First-principles data

Calculations on Al2B (P-3m1) with DFT-PBEsol (remark: without LO-TO splitting) yield a highest phonon wavenumber at q = 0 (without LO–TO splitting) of 1037 cm-1. Calculations on ordered Na0.5Li1.5Se (P-4m2) (in the unit cell of NaLi3S2) with DD-r2SCANH yield a calculated band gap of 4.76 eV. With vdW-DF2, we obtain for Mg2HgSn (Fm-3m) an enthalpy of formation of -0.03 eV per atom. With DFT-HSE06, we obtain for NiPt3Cu8 (P-3m1) a cell volume per atom of 12.8 Å3/atom. Calculations on CuRh2 (I4/mmm) with DFT-r2SCAN yield an electrical resistivity at 300 K of 14.4 uOhm cm. Calculations on TaZr2C3 (P4/nmm) with DFT-PBEsol yield a phonon-limited basal-plane resistivity at 300 K of 34.81 uOhm cm, a phonon-induced electrical resistivity in the c direction at 300 K of 37.65 uOhm cm, a dimensionless electron–phonon coupling λel-ph of 0.643 and a 300 K electron mean free path of 5.511 nm. Calculations on Ge4Sn2S4TeSe (Cm) (-1% biaxial strain in the (001) plane) with PET-MAD-S 1.6 (machine-learned potential) (remark: doubtful: it relaxed to a cell whose proportions differ from the given one's by over 8%) yield a cell volume per atom of 24.3 Å3/atom. Calculations on BiSbAlS4Cl (Cm) with r2SCAN+D3(BJ) yield a conduction-band effective mass of 0.39 mₑ.